crystal  space group  system  theory  remark  result
aqueous Zr–N bond scission via acid hydrolysis with H3O⁺ in a ZrF3-NH2 cluster representing the oxidized surface of zirconium nitride  -  hydrolysis reaction, 3 additional explicit waters, etchant concentration 1 mol/L  r²SCAN-D4/SMD//B3LYP-D4  this method missed its lab check; the change with temperature is unreliable; the metal has fewer neighbors than in many solids, so may react far more easily than its film; the metal may hold too few waters; ωB97M-V's barriers on metals are below measured ones  log10 of the Eyring rate per bond in s⁻¹ (80 °C, 1 mol/L of etchant) 6.1; log10 of the Eyring rate per bond in s⁻¹ (160 °C, 1 mol/L of etchant) 7.5
SiH2I2* → SiH2I* + I* on Co/Si-terminated CoSi2(110)  -  -  r²SCAN+rVV10//rev-vdW-DF2  not checked against measurements  reaction energy (each species adsorbed separately) -1.37 eV
amorphous Ga-Zn oxide (Ga:Zn = 1:1)  -  Zn atom (bonded to 4 O; 2.93 Å from the defect) at interstitial H (charge +1; as a hydroxyl; nearest metals Ga at 2.4 Å, Zn at 2.4 Å, Ga at 2.7 Å, Ga at 2.7 Å and Zn at 2.9 Å)  r²SCAN  not checked against measurements; a learned potential made the glass; includes a lasting rearrangement of the glass; without the cell's charged background, about 0.2 eV higher per unit of positive charge; with the core hole its sign may differ  initial-state Zn 1s binding-energy shift (relative to its element's mean in the defect-free film) -0.21 eV; initial-state Zn 1s binding-energy shift (relative to the same atom without the defect) 0.09 eV
amorphous In-Ga mixed oxide with a molar In-to-Ga ratio of 1:2  -  O atom (bonded to 2 In and 1 Ga; 3.31 Å from the defect) at interstitial H (charge -1; as a hydroxyl; nearest metals Ga at 2.4 Å, Ga at 2.4 Å, Ga at 2.5 Å, Ga at 2.7 Å and In at 2.9 Å)  LAK on r²SCAN geometries  such values missed their lab check; a learned potential made the glass; metals trap two of the electrons, and in HSE06 such forms are almost never as stable as charge +1; includes a lasting rearrangement of the glass  quadrupole coupling C_Q of ¹⁷O 4.56 MHz
bare (0001) β-Si3N4  -  surface N atom (bonded to 2 Si, and to C of the adsorbate; 0.2 Å below the adsorbate-free surface's top heavy atom) beside reacted dicobalt hexacarbonyl tert-butylacetylene (split into C12H9Co2O6 (on N and Si) and H (on N)), adsorbed at a surface density of 0.67 × 10¹⁴ per cm²  r²SCAN ΔSCF on r²SCAN+rVV10 geometries  its lab check passed, but had no case like this; the surface is metastable, as it has a lower form; other products may be lower  core-level N 1s binding energy (from the vacuum level of the adsorbate-free surface, calibrated to one measured line) 404.03 eV; core-level N 1s binding-energy shift (relative to the substrate's own line) 1.40 eV; initial-state part of the N 1s shift (relative to the substrate's own line) 1.56 eV; final-state (screening) part of the N 1s shift (relative to the substrate's own line) -0.16 eV
diamond cubic Si  Fd-3m, no. 227  zinc-chromium pair (Zn_{Si}–Cr_{i}), charge +1, spin 3/2, about C3v symmetry, nucleus: Si with 3 Si at 2.36 Å, 1 Zn at 2.55 Å and 1 Cr at 2.61 Å, 2.61 Å from the atom with the most spin, mean of 3 alike  DD-PBE0 on HSE06 geometries  may be spin-contaminated  net spin on the atom (in its Voronoi cell) -0.054 electrons
amorphous In-Ga-Zn oxide (In:Ga:Zn = 1:4:1)  -  O atom (bonded to 1 In and 3 Ga at 1.86 to 2.55 Å), defect-free, quenched sample 5  r²SCAN  such values missed their lab check; a learned potential made the glass  quadrupole coupling C_Q of ¹⁷O 3.85 MHz; field-gradient asymmetry η 0.47
γ-InSe:Cd (R3m) with 6.25% of In replaced by Cd (1.1 × 10^21 cm^-3)  -  bulk, neutral dopants in a periodic supercell, site with 3 Se and 1 In neighbors below the layer midplane (along z), pristine r2SCAN+rVV10 lattice constants, 3m site symmetry, SOC neglected  TASK on r²SCAN+rVV10 geometries  the same calculation in HSE06 missed its lab check; another form is close in energy, and other methods may prefer it  optical effective mass along c (undoped host with as many holes in rigid bands) 0.356 m_e; optical effective mass perpendicular to c (undoped host with as many holes in rigid bands) 1.32 m_e